Simulation summary

At the PET-OMat-S (machine-learned potential) level, TiPt2NiSi4 (Pm) shows a formation energy per atom of -0.53 eV per atom.
According to MACE-MPA-0 (machine-learned potential), ordered Al0.375Ga0.625N (#25) (remark: doubtful: it includes the strain energy of another functional's geometry) has a formation energy per atom of -0.46 eV per atom.
According to DFT-PBEsol, ScBAlN3 (#156) has a formation energy per atom of -1.01 eV per atom.
At the DFT (LDA) level, VPb2ScO6 (#38) shows a formation energy per atom of -2.51 eV per atom.